DFT results

[DD-PBE0 on HSE06 geometries] 4H-silicon carbide, Al_Si–B_C pair, 4H polytype, charge +1, spin 1/2, on the hexagonal site of Si and the quasi-cubic site of C, about Cs symmetry, nucleus: C with 4 Si at 1.87 to 1.90 Å, 3.13 Å from the atom with the most spin, mean of 2 alike (remark: this charge is never the stable one; probably depends on the cell's size): ¹³C isotropic hyperfine parameter a_iso = 4.11 MHz, ¹³C anisotropic hyperfine parameter b (A∥ = a + 2b) = 6.53 MHz, net unpaired spin inside the atomic Voronoi polyhedron = 0.058 electrons